DFT results

Compound, Case, Functional, Remark, "Initial-state part of the C 1s shift (relative to C bonded to 3 H and C in gaseous RuCpEt(CO)2, after adding the adsorbate-free surface's work function) [eV]"
uncovered (0001) face of ruthenium, "C atom (bonded to 3 H and C) of intact adsorbed RuCpEt(CO)2, 0.99 nm⁻² coverage", r2SCAN ΔSCF on r2SCAN+rVV10 geometries, "not checked against measurements; at best metastable, as a reacted form is lower", 0.98